Task: estimate the DFT-r2SCAN result for the RhGeP (011) surface (Pmn21).
Answer: surface energy 1.3 J/m2

Q: What does DFT-r2SCAN give for the Ca3V2O8 (01-12) surface (R-3c) (remark: perhaps lowered by a distortion)?
A: The surface energy is 1.1 J/m2.

Task: estimate the DFT-r2SCAN result for the Rh3Ge2 (01-11) surface (P-3m1).
Answer: surface energy 1.6 J/m2

Task: estimate the r2SCAN+rVV10 result for the gamma-CuBr (110) surface (F-43m).
Answer: surface energy 0.2 J/m2

Q: What does DFT-r2SCAN give for the CsMg4P3 (001) surface (P4/mmm)?
A: The surface energy is 0.3 J/m2.

Q: What does r2SCAN+rVV10 give for the Ir7As5Te2Se9 (101) surface (P1)?
A: The surface energy is 1.2 J/m2.

Q: What does DFT (LDA) give for the TiAl2Ge (112) surface (I4/mmm)?
A: The surface energy is 1.3 J/m2.

Task: estimate the DFT-r2SCAN result for the Ti2CuAl3 (10-14) surface (R-3m).
Answer: surface energy 2.0 J/m2

Q: What does DFT-r2SCAN give for the PbCd3Ti4O12 (0001) surface (R-3)?
A: The surface energy is 0.0 J/m2.

Q: What does r2SCAN+rVV10 give for the InRh3Te2S3 (011) surface (P212121)?
A: The surface energy is 1.0 J/m2.

Task: estimate the r2SCAN+rVV10 result for the Na4RhH5 (121) surface (I4/m) (remark: perhaps lowered by a distortion).
Answer: surface energy 0.2 J/m2

Task: estimate the r2SCAN+rVV10 result for the (110) surface of MgCl2·2H2O (C2/m).
Answer: surface energy 0.2 J/m2

Q: What does DFT-PBEsol give for the Ti5N4 (001) surface (I4/m)?
A: The surface energy is 1.6 J/m2.

Q: What does DFT-r2SCAN give for the Ba3ZnO4 (110) surface (P4/mmm)?
A: The surface energy is 0.6 J/m2.

Task: estimate the DFT-r2SCAN result for the ZrPdSb (013) surface (Pnma).
Answer: surface energy 1.2 J/m2

Q: What does DFT-r2SCAN give for a (001)-oriented surface of bismoclite (BiOCl)?
A: The surface energy is 0.1 J/m2.

Q: What does DFT-r2SCAN give for the (010) surface of Ti3O3N2 (Cmcm)?
A: The surface energy is 1.0 J/m2.

Q: What does DFT-r2SCAN give for the Fe2Pd7 (001) surface (C2/m)?
A: The surface energy is 1.5 J/m2.

Task: estimate the r2SCAN+rVV10 result for the Zn3BeS4 (100) surface (P-43m).
Answer: surface energy 1.0 J/m2

Task: estimate the DFT-PBEsol result for the Co3Ir2Ga4Al2 (0001) surface (P-3m1) (no spin).
Answer: surface energy 1.7 J/m2

Q: What does DFT-r2SCAN give for the Y3Ni2RhSb3 (110) surface (Imm2) (no spin)?
A: The surface energy is 1.3 J/m2.

Task: estimate the DFT-r2SCAN result for the hexagonal Co2Ge (0001) surface (P63/mmc).
Answer: surface energy 1.1 J/m2

Task: estimate the DFT-r2SCAN result for the Pr4MgNi (111) surface (F-43m) (another cut, no spin).
Answer: surface energy 1.0 J/m2

Task: estimate the r2SCAN+rVV10 result for the (101) surface of K2PbSnBr2Cl4 (P1).
Answer: surface energy 0.3 J/m2